Crystal  Space group  Case  Functional  Result
Cd5STe4  Cm  neutral Te-on-Cd antisite (site 3 of 5), 30-atom cell  HISS  theoretical largest E_g near the Fermi energy 1.637 eV; theoretical highest occupied to lowest unoccupied eigenvalue gap 1.637 eV
Cr3Si-type V3Ni  -  substitutional Bi on the Ni site, 1 in 8  HSE06  D(E) averaged from about 0.4 eV below to about 0.4 eV above E_F 0.745 states/eV per atom
ordered Cd0.4Zn0.6Se0.4Te0.6  Cm  -  HLE16  hole effective mass m_h* harmonically averaged over directions 0.381 m0
ordered FeAsTe0.5Se0.5  P-1  -  PET-OMat-S (machine-learned potential)  polycrystalline transverse sound velocity 3.310 km/s; Debye temperature from elastic constants 423.9 K
Ti2Pd2GaSb  I-42d  (110) slab, 8.5 Å film  PBEsol  theoretical bandgap 0.00 eV
WCo5Al4  P4/mmm  (101) slab, 10.9 Å film  PBEsol  E_vac − E_F 4.09 eV
CaAgCuSi2  -  (100)-oriented slab, about 8 Å thick, with Cd for the outermost Ag  PBEsol  E_vac − E_F 4.05 eV
MgTiTa  P4/nmm  (110) slab, 6.9 Å film  r²SCAN  mean nearest-neighbour (NN) spacing 2.795 Å; slab thickness between the outermost nuclei 4.525 Å; minimum nearest-neighbour distance 2.650 Å